Computed values

formula	space group	functional	result
Gd₂PdSi₃	P6/mmm	r²SCAN	theoretical Eg 0.00 eV
Cs₄CdSb₂	R3̄m	r2SCAN+rVV10	mean atomic volume 54.1 Å^3/atom
Zr₂NiZn	P4/mmm	r²SCAN	mean atomic volume 17.4 Å^3/atom
C₁₈H₁₇ClFNOS	P2₁	r2SCAN+rVV10	mean atomic volume 10.0 Å^3/atom
tavorite LiMg(SO₄)F	-	r²SCAN	density of states effective mass for electrons 0.56 mₑ; 300 K effective density of conduction-band states NC 1.1e+19 cm^-3; splitting between the lowest and second-lowest conduction bands 2.17 eV; effective mass of holes 9.7 mₑ; effective hole mass for density of states calculations 15 mₑ; effective valence band density of states (300 K) 1.5e+21 cm^-3
Tl₂MgCr₃F₁₂	R3̄m	r2SCAN+U	average atomic basin volume of thallium from Bader analysis 34.4 Å³; average atomic basin volume of magnesium from Bader analysis 4.4 Å³; average atomic basin volume of chromium from Bader analysis 8.1 Å³; average atomic basin volume of fluorine from Bader analysis 14.7 Å³
GdTi₂O₅	Pbam	r2SCAN+U	energy separation to the next valence band of the same spin 0.00 eV
CaNiCuSi	R3m	r²SCAN	ε2^inter(3 eV) 7.5; ε2^inter(5 eV) 5.1
Ba₇CaIr₂O₁₂	R32	HSE06	max. abs. magnetic moment per Ir atom (within atomic spheres) 0.52 μ_B
CaO₂	C2/c	r²SCAN	dE_g/dP 25.0 meV/GPa; theoretical V(dE_g/dV) -2.47 eV; theoretical volume deformation potential of the minimum direct band gap -3.61 eV; K 98.7 GPa
Y₆PTe₃Se₂	C2/m	r2SCAN+rVV10	theoretical Eg 0.00 eV
Ti3Pd4Zn2	C2/m	r²SCAN	ε2^inter(0.5 eV) 41; ε2^inter(0.75 eV) 40; ε2^inter(1 eV) 44; ε2^inter(1.25 eV) 36; ε2^inter(1.5 eV) 29; ε2^inter(2 eV) 22